Calculated properties

r2SCAN ΔSCF on r2SCAN+rVV10 geometries gives a surface Mg atom (bonded to 5 O, and to F of the adsorbate; level with the adsorbate-free surface's top heavy atom; one of 4 alike) beside intact adsorbed SiF4 on bare, unpassivated (100) MgO (coverage 0.71 per nm²) (remark: its lab check passed, but had no case like this; its calibration, in a metal, may not carry over) a Mg 2p3/2 core ionization energy (relative to the vacuum level of the surface with no adsorbate, calibrated using one experimental peak) of 54.10 eV.